With PBE+D3(BJ), we obtain for monoclinic BiSb3Se3Te3 (No. 8) a cell volume per atom of 29 Å³ per atom.
Calculations on tetragonal WVTaSi6 (No. 107) with MACE-MPA-0 (machine-learned potential) yield a cell volume per atom of 14 Å³ per atom.